Relaxed structures from a DFT study of gaseous MgCl(NEtMe); name: chloro(ethylmethylamido)magnesium

They can include metastable forms and fragments. An ion may have rearranged or come apart. Learned potentials proposed many of the starting structures.

The neutral form of MgCl(NEtMe) (3 C, 1 Cl, 8 H, 1 Mg and 1 N atoms, singlet), relaxed in ωB97X-D3(BJ):
14
pbc="F F F"
Mg 1.665 -0.016 0.923
Cl 3.368 -0.671 2.127
C -0.383 -1.638 0.443
C -0.79 -0.361 -0.291
N 0.24 0.644 -0.126
C -0.071 1.886 -0.793
H -0.26 -1.455 1.53
H 0.562 -2.052 0.036
H -1.127 -2.443 0.356
H -1.769 -0.017 0.105
H -0.961 -0.603 -1.362
H -0.198 1.757 -1.889
H -1.009 2.345 -0.416
H 0.734 2.624 -0.645

The cation of MgCl(NEtMe) (3 C, 1 Cl, 8 H, 1 Mg and 1 N atoms, charge +1, doublet), relaxed in ωB97X-D3(BJ):
14
pbc="F F F"
Mg 1.678 -0.118 0.992
Cl 3.353 -0.714 2.175
C -0.341 -1.623 0.444
C -0.8 -0.384 -0.319
N 0.185 0.668 -0.167
C -0.092 1.926 -0.8
H -0.255 -1.432 1.534
H 0.61 -2.03 0.042
H -1.057 -2.452 0.361
H -1.778 -0.015 0.045
H -0.935 -0.592 -1.397
H -0.308 1.774 -1.873
H -1.005 2.368 -0.354
H 0.745 2.625 -0.681

The anion of MgCl(NEtMe) (3 C, 1 Cl, 8 H, 1 Mg and 1 N atoms, charge -1, doublet), relaxed in ωB97X-D3(BJ):
14
pbc="F F F"
Mg 0.074 -0.312 2.599
Cl 1.506 1.382 3.276
C -0.06 1.267 -1.08
C 0.737 0.236 -0.261
N -0.046 -0.559 0.654
C -0.871 -1.525 -0.021
H 0.602 1.849 -1.747
H -0.573 1.969 -0.402
H -0.828 0.784 -1.708
H 1.507 0.783 0.312
H 1.292 -0.416 -0.982
H -1.674 -1.085 -0.658
H -0.283 -2.197 -0.694
H -1.382 -2.175 0.712
